Calculated properties

Formula  System  Method  net Bader charge of the reacting Ru atom at the TS [e]  net Bader charge of the reacting C atom at the TS [e]  net Bader charge of the reacting H atom at the TS [e]
bare Ru(0001) surface  reaction Ru(tmm)(CO)3 → C7H5O3Ru* + H* (by C-H scission; Ru(tmm)(CO)3 = tricarbonyl(trimethylenemethane)ruthenium) at a full inhibitor layer of trimethylamine (bound by NMe3 → C3H8N* + ½ H2; 3.2 per nm²), simulation cell cross-section 1.57 nm²  r2SCAN+rVV10  0.11  -0.36  -0.04